Simulation summary

AuC6 (gold carbide) (#191) by PET-OMAD-S (machine-learned potential) => volume 12 Å³/atom
MnNiCl2Br2 (C2/m) by rVV10 => unit-cell parameter a 12.21 angstrom, cell parameter along the b axis 3.678 angstrom, c 6.382 angstrom, crystal density 4.030 g/cm3, average nearest-neighbour interatomic distance 2.517 angstrom, lattice angle β of the conventional cell 98.10 degrees